Simulation summary

1. a single Ru adatom on Cu(110) under 3% of biaxial compression: transition-state theory on RPBE with r2SCAN+rVV10's prefactor (remark: not checked against measurements; the adatom is metastable, as it's lower once it enters or rearranges the surface; the prefactor is assumed, and may be tenfold off; only a scale, as the barrier is under 3 kT) exchange frequency per pathway with a surface atom at 400 °C 1.5e+11 s⁻¹
2. surface reaction cyclo[C(CHCH)CHCHCHCH](ads) → cyclo[C(CHC)CHCHCHCH](ads) + H(ads) on Ru(0001): RPBE//rev-vdW-DF2 (remark: not checked against measurements) energy of reaction with all species adsorbed separately -0.21 eV
3. unimolecular decomposition of ZrI₃(g) to ZrI₂(g) and I(g): CCSD(T)//ωB97X-D3(BJ) (remark: not checked against measurements) bond strength (BDE, 0 K) 3.71 eV
4. Mo (110), bare, reaction GaMe3 → GaMe2* + Me* (GaMe3 = trimethylgallium) at a full inhibitor layer of (dimethylamino)trimethylsilane (bound by SiMe3(NMe2) → SiC5H14N* + ½ H2; 2.0 per nm²), 1.54 nm² cell, gas at 10 Pa: transition-state theory on r2SCAN+rVV10 (remark: not checked against measurements; from a constrained structure, not a true saddle; the inhibitors move aside, over an unknown barrier; the top may be a constrained point on the way into the layer; with estimated vibrations) Arrhenius activation energy at 250 °C, relative to the adsorbed state 0.05 eV, log₁₀ of the Arrhenius prefactor for the surface reaction starting from the adsorbed state, in s⁻¹, at 250 °C 12.1, log10(k/s⁻¹) from the adsorbed state at 250 °C 11.6, log10 of the reverse rate constant in s⁻¹ at 250 °C -1.1, log10 of forward reaction events per site per second at 250 °C, disregarding the reverse reaction 3.0